Simulation summary

crystal & space group & case & functional & remark & result \\
\hline
CoPt2Cu2Al & Fmm2, #42 & under an applied pressure of 12 GPa & r2SCAN meta-GGA & doubtful: the cells may be in different spin or electronic states, so their differences needn't come from the stated change & DOS within ~0.2 eV of EF 0.629 states/eV per atom; DOS spin polarization near EF -17.48 %; max. atomic spin moment ms 1.757 μB \\
ScTaP2 & P4/mmm, #123 & - & r2SCAN meta-GGA & - & DOS within ~0.2 eV of EF 0.475 states/eV per atom; mean Fermi velocity ⟨vF⟩ 7.111 10⁵ m/s \\